DFT results

| formula | space group | functional | density of states within about 0.2 eV of the Fermi energy [states/eV per atom] | DOS spin polarization near EF [%] | largest local spin magnetic moment μ_spin [μ_B] |
|---|---|---|---|---|---|
| Co4InBi | P-6m2 | DFT-PBEsol | 1.730 | -61.96 | 1.307 |